Relaxed structures from a DFT study of Ni on In's site at the perfect screw dislocation in InP (F-43m)

They can include metastable forms and reference structures, such as a clean host or a free molecule. Learned potentials proposed many of the starting structures, and made any amorphous part.

The defect in the dipole's cell (In287NiP288, net moment 3 μB), relaxed in r2SCAN:
576
Lattice="22.1075 -20.4519 2.0873 21.4886 20.4519 -2.0897 0 0 16.707" pbc="T T T"
In 31.302 10.64 -1.027
P 14.411 9.717 -0.796
P 28.87 9.85 -0.807
In 14.397 7.161 -0.704
P 26.479 6.437 -0.608
P 21.635 9.813 -0.598
In 16.817 10.588 -0.638
In 24.046 10.677 -0.618
P 16.81 13.143 -0.603
In 26.456 14.109 -0.638
P 19.251 6.377 -0.543
In 21.655 7.258 -0.527
P 24.048 13.236 -0.54
In 19.214 14.013 -0.515
In 19.28 3.826 -0.381
P 19.193 16.567 -0.346
In 21.588 17.459 -0.325
In 42.376 0.412 0.025
P 21.5 20.005 -0.024
In 6.022 0.497 0.106
In 31.258 0.556 0.185
P 26.749 -3.793 0.414
In 14.696 -3.077 0.411
P 5.919 3.037 0.415
In 29.163 -2.917 0.511
In 37.413 3.742 0.451
P 35.011 2.824 0.633
P 12.344 -4.05 0.737
In 8.328 3.849 0.678
In 12.279 -6.569 0.818
P 8.333 6.417 0.783
P 31.638 -7.216 0.859
In 32.546 7.228 0.921
P 10.759 9.776 1.019
P 32.534 9.791 1.028
In 10.751 7.211 1.131
P 9.831 -7.252 1.182
In 34.037 -6.374 1.235
P 33.996 -3.78 1.338
In 30.118 3.967 1.327
P 30.105 6.501 1.252
In 13.183 10.584 1.251
In 27.68 10.702 1.324
P 13.231 2.888 1.379
P 15.618 6.335 1.421
P 27.692 13.265 1.414
P 11.15 -0.616 1.52
In 18.027 7.2 1.53
In 25.275 7.287 1.49
P 18.024 9.758 1.471
P 25.265 9.844 1.464
In 20.429 10.631 1.522
In 15.587 13.996 1.471
P 4.943 -3.784 1.644
In 36.438 -3.037 1.637
In 7.34 -2.877 1.563
P 27.733 3.027 1.631
In 15.629 3.777 1.583
P 22.866 6.418 1.575
P 20.421 13.186 1.577
In 22.826 14.063 1.569
P 20.493 2.969 1.738
In 22.889 3.861 1.731
P 22.793 16.616 1.747
P 36.257 -0.491 1.977
In 13.459 0.38 2.002
In 27.702 0.463 1.978
P 18.199 -0.467 2.111
P 25.326 -0.4 2.066
In 20.59 0.425 2.06
In 38.698 0.373 2.087
In 2.387 0.456 2.082
P 7.238 -0.355 2.172
P 20.81 -17.491 2.404
In 23.21 -16.601 2.411
P 23.099 -3.832 2.39
In 18.28 -3.016 2.385
In 25.498 -2.939 2.448
P 15.881 -3.896 2.525
P 38.653 2.914 2.503
In 4.721 3.879 2.521
P 23.185 -14.045 2.563
In 18.329 -13.264 2.605
In 25.593 -13.174 2.642
In 20.735 -9.825 2.613
P 20.726 -7.266 2.558
In 23.132 -6.387 2.567
P 15.918 -14.143 2.711
P 18.325 -10.702 2.667
P 25.597 -10.612 2.669
P 28.008 -7.176 2.722
In 15.889 -6.452 2.665
P 30.464 -3.755 2.709
In 11.036 -3.022 2.697
In 28.008 -9.736 2.812
P 9.555 3.125 2.838
In 33.785 3.767 2.832
In 13.474 -9.862 2.886
P 13.484 -7.306 2.921
In 30.431 -6.33 2.906
P 33.78 6.338 2.951
In 9.486 0.59 3.087
In 31.285 0.585 3.137
In 31.314 10.668 3.159
P 35.29 -7.311 3.303
In 8.622 -6.332 3.317
P 11.988 6.346 3.271
P 31.348 3.121 3.385
In 11.991 3.775 3.392
In 28.895 7.299 3.388
P 14.393 9.759 3.389
P 28.885 9.857 3.4
P 8.662 -3.758 3.515
In 32.839 -3.021 3.529
In 14.398 7.196 3.478
In 16.809 10.603 3.549
In 26.456 14.099 3.533
P 19.242 6.359 3.636
P 26.484 6.448 3.579
P 21.634 9.804 3.638
In 24.045 10.668 3.572
P 16.795 13.161 3.575
P 24.049 13.226 3.637
P 37.685 -3.901 3.699
P 16.853 2.919 3.72
In 26.511 3.892 3.706
In 21.646 7.249 3.661
In 19.204 14.023 3.675
In 40.085 -3.026 3.839
In 3.704 -2.949 3.779
P 24.105 3.03 3.843
In 19.26 3.804 3.799
P 19.173 16.579 3.84
In 21.572 17.469 3.86
P 40.003 -0.477 4.113
P 29.034 -0.354 4.051
In 16.894 0.382 4.136
In 24.178 0.479 4.147
P 14.456 -0.489 4.248
P 3.537 -0.414 4.163
P 21.806 -0.436 4.162
In 35.261 0.377 4.226
In 42.393 0.417 4.163
In 5.909 0.458 4.248
P 21.465 20.016 4.165
P 24.428 -17.45 4.481
In 19.573 -16.654 4.514
P 19.496 -3.872 4.482
In 21.894 -2.983 4.461
In 19.518 -6.427 4.644
P 26.74 -3.777 4.582
In 14.631 -3.035 4.587
P 5.947 3.021 4.595
In 37.432 3.767 4.649
P 19.554 -14.095 4.677
P 26.806 -14.018 4.738
In 21.962 -13.213 4.657
P 21.958 -10.653 4.703
In 24.369 -9.777 4.743
P 17.114 -7.304 4.737
P 24.36 -7.217 4.674
In 29.141 -2.876 4.662
P 32.95 -0.614 4.708
In 14.71 -13.289 4.837
In 17.115 -9.861 4.769
In 26.77 -6.338 4.775
P 35.03 2.886 4.847
In 29.215 -13.167 4.925
P 14.708 -10.733 4.927
P 29.218 -10.611 4.92
P 12.191 -3.78 4.888
In 8.33 3.967 4.901
P 31.64 -7.249 5.04
In 12.226 -6.374 4.989
P 8.323 6.501 4.974
In 32.541 7.21 5.088
In 31.643 -9.808 5.157
P 10.773 9.794 5.205
P 32.54 9.777 5.197
In 10.763 7.231 5.308
P 9.827 -7.216 5.366
In 34.089 -6.569 5.407
P 30.122 6.418 5.438
P 34.149 -4.05 5.489
In 30.122 3.851 5.544
In 13.202 10.592 5.483
In 27.649 10.704 5.512
P 13.216 2.828 5.59
P 15.612 6.316 5.592
P 18.028 9.756 5.648
P 27.668 13.258 5.598
In 7.365 -2.921 5.714
In 18.021 7.198 5.706
In 25.264 7.284 5.676
P 25.231 9.841 5.671
In 15.59 13.981 5.673
In 22.83 14.065 5.744
P 4.953 -3.799 5.813
In 36.502 -3.083 5.816
P 27.712 3.041 5.808
In 15.616 3.752 5.769
P 22.848 6.448 5.779
In 20.438 10.625 5.769
P 20.427 13.183 5.754
P 20.495 2.975 5.913
In 22.885 3.885 5.917
P 22.807 16.622 5.913
In 9.463 0.556 6.04
In 27.819 0.502 6.116
P 18.194 -0.476 6.208
P 36.57 -0.542 6.182
P 25.416 -0.387 6.242
In 20.576 0.426 6.2
P 7.124 -0.414 6.299
In 38.907 0.381 6.278
In 2.37 0.455 6.295
In 13.355 0.345 6.433
In 18.266 -3.021 6.543
P 20.806 -17.491 6.574
In 23.206 -16.606 6.582
P 23.115 -3.823 6.577
In 25.516 -2.928 6.633
P 23.185 -14.049 6.737
P 20.733 -7.259 6.742
In 23.141 -6.381 6.748
P 15.87 -3.909 6.657
P 38.691 2.912 6.681
In 4.716 3.878 6.672
In 18.337 -13.252 6.785
In 25.592 -13.174 6.821
P 25.587 -10.617 6.845
In 20.74 -9.818 6.793
In 15.887 -6.464 6.824
P 30.412 -3.795 6.85
P 15.929 -14.124 6.903
P 18.331 -10.692 6.851
P 27.99 -7.201 6.891
In 13.474 -9.868 7.02
In 28 -9.76 6.984
P 13.474 -7.31 7.018
P 32.949 -0.614 6.971
P 9.549 2.991 6.968
In 33.74 3.778 7.035
In 30.406 -6.354 7.07
In 11.039 -3.129 7.13
P 33.766 6.346 7.134
In 31.312 10.642 7.33
P 11.983 6.346 7.444
In 8.598 -6.354 7.51
In 32.842 -3.131 7.451
In 11.949 3.781 7.545
In 28.89 7.296 7.531
P 35.283 -7.304 7.564
P 11.152 -0.612 7.61
P 31.34 2.991 7.609
P 14.451 9.726 7.576
P 28.886 9.847 7.557
P 8.61 -3.795 7.731
In 14.407 7.173 7.656
In 26.449 14.103 7.719
P 19.253 6.387 7.814
P 26.488 6.433 7.75
In 16.879 10.583 7.77
In 23.979 10.671 7.777
P 16.816 13.139 7.758
P 24.039 13.229 7.821
P 37.675 -3.917 7.926
In 3.719 -2.938 7.946
P 16.889 2.94 7.901
In 26.508 3.878 7.907
In 21.635 7.32 7.869
In 19.238 13.955 7.888
P 24.102 3.015 8.011
In 19.283 3.835 7.976
P 21.522 9.892 7.998
P 19.201 16.525 8.029
In 21.585 17.446 8.034
In 40.079 -3.059 8.053
In 35.154 0.34 8.145
P 3.624 -0.398 8.338
P 21.77 -0.431 8.326
P 28.918 -0.412 8.278
In 17.101 0.411 8.309
In 24.163 0.464 8.286
P 21.499 19.994 8.332
P 14.771 -0.531 8.399
P 40.001 -0.507 8.382
In 42.378 0.408 8.383
In 6.024 0.499 8.459
In 31.257 0.556 8.537
In 21.877 -2.978 8.631
P 24.42 -17.447 8.659
In 19.594 -16.639 8.696
P 19.475 -3.864 8.654
In 21.97 -13.211 8.833
In 19.506 -6.421 8.819
P 26.75 -3.796 8.764
In 14.697 -3.073 8.765
P 5.922 3.038 8.768
In 37.414 3.74 8.805
P 19.564 -14.086 8.854
P 26.809 -14.016 8.915
P 21.961 -10.654 8.88
In 17.103 -9.854 8.948
In 24.37 -9.781 8.924
P 17.097 -7.293 8.916
P 24.361 -7.223 8.853
In 29.164 -2.92 8.863
In 14.696 -13.266 9.017
In 26.771 -6.351 8.952
P 35.011 2.823 8.987
In 8.331 3.852 9.031
In 29.212 -13.143 9.135
P 14.686 -10.7 9.104
P 29.221 -10.588 9.107
P 12.346 -4.046 9.091
P 8.336 6.419 9.136
P 31.634 -7.216 9.214
In 12.282 -6.565 9.172
In 31.651 -9.784 9.334
In 32.551 7.227 9.274
P 10.765 9.78 9.371
P 32.545 9.79 9.382
P 9.834 -7.251 9.537
In 10.755 7.215 9.484
In 34.033 -6.373 9.592
P 30.112 6.497 9.606
In 13.193 10.585 9.603
P 33.994 -3.779 9.693
P 13.248 2.908 9.733
In 30.123 3.965 9.679
In 27.678 10.701 9.675
P 15.656 6.373 9.775
In 25.277 7.286 9.843
P 18.271 9.849 9.828
P 25.264 9.842 9.818
P 27.691 13.263 9.768
In 15.589 13.995 9.824
In 7.336 -2.879 9.919
P 11.156 -0.607 9.873
In 15.649 3.806 9.938
P 22.869 6.42 9.928
In 18.069 7.277 9.884
Ni 20.429 10.638 9.874
P 20.42 12.928 9.929
In 22.769 14.001 9.923
P 4.937 -3.789 9.999
In 36.435 -3.037 9.994
P 27.739 3.021 9.984
P 20.495 2.971 10.092
In 22.89 3.863 10.087
P 22.771 16.57 10.101
P 36.257 -0.491 10.332
In 27.703 0.459 10.33
P 25.33 -0.41 10.418
In 2.386 0.449 10.437
In 13.465 0.395 10.353
In 20.592 0.426 10.415
In 38.697 0.373 10.446
P 18.201 -0.465 10.464
P 7.237 -0.357 10.525
P 23.099 -3.835 10.744
In 18.281 -3.015 10.738
P 20.81 -17.494 10.76
In 23.21 -16.603 10.767
In 25.5 -2.946 10.801
P 23.184 -14.047 10.918
P 20.726 -7.267 10.911
In 23.132 -6.389 10.92
P 15.883 -3.894 10.879
P 38.652 2.914 10.859
In 4.721 3.875 10.875
In 18.329 -13.265 10.959
In 25.592 -13.175 10.997
P 18.325 -10.704 11.021
P 25.593 -10.614 11.024
In 20.734 -9.826 10.967
In 15.891 -6.45 11.018
P 15.918 -14.145 11.065
P 28.004 -7.176 11.076
P 30.462 -3.754 11.063
In 11.037 -3.016 11.05
In 13.481 -9.86 11.238
In 28.002 -9.736 11.167
P 9.559 3.126 11.191
In 33.786 3.768 11.186
P 13.487 -7.305 11.275
In 30.428 -6.329 11.26
P 33.781 6.338 11.306
In 9.485 0.589 11.441
In 31.282 0.586 11.491
In 31.32 10.668 11.508
P 11.996 6.352 11.622
P 35.29 -7.31 11.656
In 8.623 -6.332 11.669
P 31.349 3.122 11.74
In 11.994 3.779 11.745
In 28.899 7.295 11.738
P 14.435 9.766 11.722
P 21.518 9.882 11.748
P 28.895 9.853 11.743
In 14.408 7.204 11.826
P 8.663 -3.758 11.868
In 32.836 -3.02 11.881
P 26.491 6.442 11.927
In 16.873 10.6 11.851
In 23.977 10.663 11.884
P 16.8 13.157 11.921
In 26.448 14.092 11.883
P 19.247 6.369 11.984
In 21.629 7.313 11.974
P 24.039 13.219 11.986
In 19.228 13.971 11.976
P 37.683 -3.901 12.053
In 3.684 -2.977 12.133
P 16.858 2.926 12.073
In 19.264 3.812 12.15
In 26.517 3.887 12.056
In 40.087 -3.035 12.195
P 24.114 3.015 12.186
P 19.178 16.542 12.177
In 21.565 17.457 12.209
P 29.033 -0.355 12.406
P 40.003 -0.483 12.469
P 3.527 -0.436 12.516
P 21.807 -0.439 12.514
In 16.895 0.387 12.488
In 42.392 0.413 12.517
In 24.182 0.468 12.498
P 21.461 20.006 12.517
P 14.457 -0.485 12.6
In 5.9 0.445 12.6
In 35.259 0.379 12.578
P 24.428 -17.456 12.835
P 19.497 -3.873 12.835
In 21.895 -2.986 12.814
In 19.572 -16.655 12.869
P 26.739 -3.779 12.938
In 14.632 -3.032 12.939
P 5.944 3.011 12.947
P 19.553 -14.096 13.032
In 21.961 -13.214 13.012
P 24.359 -7.218 13.028
In 19.518 -6.427 12.997
In 29.139 -2.876 13.016
In 37.429 3.772 13.001
P 26.806 -14.021 13.091
P 21.956 -10.654 13.057
In 17.117 -9.861 13.124
In 24.367 -9.778 13.099
P 17.115 -7.304 13.091
In 26.769 -6.339 13.13
P 32.949 -0.614 13.059
In 14.71 -13.287 13.19
P 12.192 -3.778 13.241
P 35.029 2.888 13.201
In 29.215 -13.168 13.278
P 14.711 -10.732 13.281
P 29.217 -10.612 13.272
In 12.227 -6.372 13.341
In 8.328 3.962 13.252
P 8.323 6.497 13.325
P 31.638 -7.248 13.393
In 32.541 7.211 13.442
In 31.641 -9.807 13.505
P 10.778 9.793 13.545
P 32.538 9.777 13.551
P 9.828 -7.216 13.718
In 10.763 7.23 13.658
In 34.087 -6.566 13.756
P 34.146 -4.048 13.841
P 30.122 6.418 13.792
In 13.208 10.594 13.807
In 27.645 10.701 13.837
P 13.214 2.827 13.943
In 30.122 3.851 13.899
P 15.612 6.314 13.944
P 27.667 13.255 13.946
In 25.263 7.281 14.016
P 18.025 9.753 13.985
P 25.226 9.838 13.967
In 20.436 10.623 13.974
In 15.593 13.985 14.015
In 7.36 -2.927 14.066
In 15.615 3.75 14.123
P 22.847 6.442 14.075
In 18.022 7.195 14.054
P 20.425 13.181 14.091
In 22.828 14.064 14.091
P 4.947 -3.806 14.167
In 36.499 -3.08 14.165
P 27.712 3.042 14.163
In 22.886 3.881 14.242
P 20.495 2.973 14.261
P 22.805 16.621 14.265
In 9.458 0.549 14.393
P 36.568 -0.539 14.533
In 27.819 0.503 14.471
P 18.194 -0.477 14.559
P 25.417 -0.388 14.596
In 2.367 0.448 14.647
In 20.576 0.424 14.551
In 38.903 0.391 14.625
P 7.119 -0.42 14.652
In 13.354 0.344 14.787
P 20.806 -17.494 14.928
In 23.206 -16.608 14.935
P 23.115 -3.824 14.932
In 18.266 -3.022 14.895
P 15.87 -3.91 15.009
In 25.516 -2.928 14.988
P 38.689 2.919 15.032
In 4.715 3.874 15.024
P 23.185 -14.051 15.091
In 18.336 -13.251 15.139
In 20.74 -9.817 15.148
P 20.733 -7.259 15.096
In 23.141 -6.381 15.102
In 25.592 -13.176 15.174
P 18.331 -10.691 15.206
P 25.588 -10.618 15.199
P 27.989 -7.201 15.247
In 15.886 -6.465 15.176
P 30.411 -3.794 15.204
P 15.928 -14.12 15.257
In 28.002 -9.761 15.338
P 32.946 -0.613 15.322
P 9.543 2.984 15.321
In 13.473 -9.869 15.374
P 13.473 -7.31 15.37
In 30.406 -6.354 15.423
In 33.738 3.779 15.389
In 11.038 -3.131 15.483
P 33.764 6.347 15.489
In 32.841 -3.13 15.804
P 11.973 6.339 15.796
P 35.286 -7.303 15.91
In 8.597 -6.356 15.86
In 11.941 3.773 15.897
In 28.884 7.298 15.882
P 11.148 -0.615 15.964
P 31.339 2.993 15.965
P 8.608 -3.797 16.082
P 37.675 -3.913 16.272
In 3.717 -2.939 16.3
P 16.885 2.932 16.254
In 26.502 3.88 16.258
In 40.078 -3.049 16.378
P 24.094 3.022 16.354
In 35.153 0.341 16.497
P 28.917 -0.41 16.633
In 24.16 0.47 16.636
P 39.999 -0.499 16.723
P 3.622 -0.399 16.691
P 21.769 -0.43 16.679
In 17.099 0.405 16.661
P 14.768 -0.536 16.752
P 24.419 -17.452 17.011
In 19.594 -16.637 17.048
P 19.475 -3.864 17.007
In 21.876 -2.977 16.984
P 19.565 -14.084 17.207
In 21.971 -13.209 17.186
P 21.963 -10.652 17.234
P 24.362 -7.222 17.208
In 19.505 -6.421 17.173
P 26.81 -14.018 17.267
In 17.101 -9.853 17.303
In 24.372 -9.779 17.278
P 17.096 -7.292 17.27
In 26.771 -6.349 17.307
In 14.694 -13.264 17.371
In 29.213 -13.145 17.487
P 14.683 -10.698 17.459
P 29.227 -10.589 17.458
In 31.659 -9.786 17.682
